formula  symmetry  system  method  remark  result  experimental value
tetragonal NaMg₂AlS₄  I4̄2m, tetragonal  -  BLYP  -  CBM effective mass 0.28 m_0  -
orthorhombic Y₂GaTe  Cmcm, orthorhombic  (001) surface plane, 6.2-Å-thick slab  DFT (r2SCAN)  -  density of states within about 0.2 eV of the Fermi energy 1.055 states/eV per atom  -
tetragonal AgCu₂  I4/mmm, tetragonal  -  vdW-DF-C09  -  cell volume per atom 13.2 Å3/atom  -
orthorhombic Mn₂CoCuZn₄  Pmmm, orthorhombic  -  BEEF-vdW  -  density of states within about 0.4 eV of the Fermi energy 0.570 states/eV per atom; spin polarisation of the electronic states near the Fermi level -40.60 %; maximum site-projected spin moment 3.041 μB  -
orthorhombic SrNiF₄  Cmc2₁, orthorhombic  -  hybrid DFT (HSE06)  not the ground state  cell volume per atom 13.7 Å3/atom  -
orthorhombic ordered In₀.₈Ga₀.₂N  Imm2, orthorhombic  -  HSEsol  -  CBM effective mass 0.07 m_0  -
SrRuNiSi2  I-4m2  Cu substituting for Ni, 1 in 5  DFT (PBEsol)  -  substitutional energy 0.94 eV  -
Ti3MoRu2  P4/mmm  Fe substituting for Ru, 1 in 8  MS0  -  density of states within about 0.4 eV of the Fermi energy 0.649 states/eV per atom  -
Sc4InN3  P63/mmc  neutral Sc interstitial, 48-atom cell, from the pure elements  hybrid DFT (HSE06)  doubtful: it includes the strain energy of another functional's geometry  defect formation energy 3.33 eV  -
tetragonal MoPt₂Ag  P4/mmm, tetragonal  (110) surface plane, 7.9-Å-thick slab  WC  -  work function Φ 4.76 eV  -
rhombohedral RbMoBr₆  R3̄m, rhombohedral  -  hybrid DFT (HSE06)  -  magnetic moment 0.12 μB per atom  -
Co2Ge  P4/nmm  In substituting for Ge, 1 in 8  PET-OMat-S (machine-learned potential)  -  substitutional energy 1.22 eV  -
HfS3  P21/m  Zn substituting for S (site 2 of 3), 1 in 24  r2SCAN+D3(BJ)  -  calculated largest eigenvalue gap in the neighborhood of the Fermi level 0.580 eV; calculated highest occupied to lowest unoccupied eigenvalue gap 0.562 eV  undoped HfS3 (ZrSe3 type, P21/m): optical gap 1.95 eV (diffuse reflectance spectroscopy)
CdZnS2  Pmc21  (110) surface, 3.4 Å film  DFT-LDA  -  conduction band minimum below the vacuum level 3.64 eV  -
Pd2AuZn  P4/mmm  Hg substituting for Au, 1 in 8  hybrid DFT (HSE06)  -  substitutional energy -0.46 eV  -
cubic Sr₃GeO₅  P4̄3m, cubic  Al replacing Ge (Al_{Ge}), 1 out of 4  hybrid DFT (HSE06)  -  calculated largest eigenvalue gap in the neighborhood of the Fermi level 3.788 eV; calculated highest occupied to lowest unoccupied eigenvalue gap 0.000 eV; total spin magnetic moment of the cell 1 μB; maximum site-projected spin moment 0.203 μB  -
Janus SnSSe  P3m1, trigonal  -  PET-MAD-S 1.6 (machine-learned potential)  doubtful: it includes the strain energy of another functional's geometry  E_f -0.45 eV per atom  -
hexagonal CaNi₃Si₂  P6/mmm, hexagonal  Ge replacing Si (Ge_{Si}), 1 out of 12  DFT (r2SCAN)  -  length of lattice vector a 5.184 Å; unit-cell parameter c 3.579 Å; mean distance between the dopant and its 6 nearest neighbours 2.376 Å; atomic volume change ΔΩ/Ω_0 0.656 %  -
tetragonal MoCo₃Al₂  P4/mmm, tetragonal  (110) surface plane, 5.8-Å-thick slab  hybrid DFT (HSE06)  -  calculated E_gap 0.00 eV  -
monoclinic Ca₂PbSnO₆  P2₁/c, monoclinic  (010) surface plane, 8.7-Å-thick slab  hybrid DFT (HSE06)  -  conduction band minimum below the vacuum level 4.79 eV  -
TaCu3Zn2  P4/mmm  neutral Ta vacancy, 24-atom cell  DFT (PBEsol)  -  density of states within about 0.4 eV of the Fermi energy 0.457 states/eV per atom  -
rhombohedral YAgSSe  R3̄m, rhombohedral  (0001) surface plane, 10.9-Å-thick slab  MS1  doubtful: it includes the strain energy of another functional's geometry  γ_surf 0.23 J m⁻²  -
beta-Cu₃V₂O₈  -  Se replacing O (Se_{O}) (site 2 of 4), 1 out of 16  hybrid DFT (HSE06)  not the ground state; doubtful  calculated largest eigenvalue gap in the neighborhood of the Fermi level 1.871 eV  Cu3V2O8 (phase not stated): band gap 2.0 eV (n-type, approximate)
trigonal BaOsTeO₆  P312, trigonal  neutral Ne in an interstitial position (Neᵢ), 27-site supercell, all Δμ = 0 relative to the elemental phases  DFT (r2SCAN)  -  defect formation energy 0.73 eV  -
IrNi₃B₂  -  (100)-oriented slab, t_film ≈ 11 Å, surface ∥ parent {111}_cubic, outermost Ir → Rh  EV93  -  calculated E_gap 0.00 eV  -
trigonal Mg₃La₃PdAu₂  P31m, trigonal  -  DFT (r2SCAN)  -  length of lattice vector a 7.899 Å; unit-cell parameter c 4.174 Å  -
tetragonal LaCoSb₂  P4/nmm, tetragonal  -  DFT (PBEsol)  -  density of states within about 0.4 eV of the Fermi energy 0.665 states/eV per atom; spin polarisation of the electronic states near the Fermi level -4.12 %; maximum site-projected spin moment 0.811 μB  -
tetragonal Cu₂MoTe₄  I4̄, tetragonal  -  r2SCAN+rVV10  -  length of lattice vector a 5.726 Å; unit-cell parameter c 11.77 Å  -
orthorhombic Ca₂AgCu₄As₃  C222, orthorhombic  -  DFT (PBEsol)  -  density of states within about 0.4 eV of the Fermi energy 0.304 states/eV per atom  -
tetragonal CoPtNi₃  I4mm, tetragonal  (110) surface plane, 5.5-Å-thick slab  hybrid DFT (HSE06)  -  calculated E_gap 0.00 eV  -
cubic In₂Ge₂O₇  -  P replacing O (P_{O}) (2-fold site), 1 out of 28  DFT (PBEsol)  -  calculated largest eigenvalue gap in the neighborhood of the Fermi level 0.242 eV  undoped In2Ge2O7 (C2/m): band gap 4.43 eV
tetragonal NbPd₉Al₂  P4/mmm, tetragonal  -  HISS  -  density of states within about 0.4 eV of the Fermi energy 0.220 states/eV per atom  -